First-principles data

Formula, System, Functional, Ps = ΔP/2 along the c axis [μC/cm²]
wurtzite-type GaN, "stress-free, uniform polarization reversal through the layered hexagonal structure", LDA, 136.6